{"compound": "diamond cubic Si", "space_group": "Fd-3m", "system": "Au_Si–Ga_Si center, -1 charge state, S = 1/2, symmetry close to Cs", "method": "DD-PBE0 on HSE06 geometries", "total spin-up minus spin-down population of the Au atoms [electrons]": 0.17, "total spin-up minus spin-down population of the Ga atoms [electrons]": 0.01, "total spin-up minus spin-down population of the Si atoms [electrons]": 0.82}